Computed values

K2Ca(CO3)2 in P-3m1; HSE06; calculated band gap 6.0 eV
RbNa(BH4)2 in R-3m; HSE06; calculated band gap 7.0 eV
tarapacaite (K2CrO4); HSE06; calculated band gap 4.5 eV
CsSn2Cl5 in I4/mcm; DD-r2SCANH with spin-orbit coupling; calculated band gap 4.8 eV
Bi2O2(CN2) in Cmce; HSE06; calculated band gap 2.6 eV
CuAsTe2 in P63mc; PBE; calculated band gap 0.3 eV
chalcopyrite CuGaS2; HSE06; calculated band gap 2.1 eV [measured: band gap = 2.4 eV (chalcopyrite, 300 K)]
BaAlGeH in P3m1, No. 156; G0W0 with spin-orbit coupling; calculated band gap 1.3 eV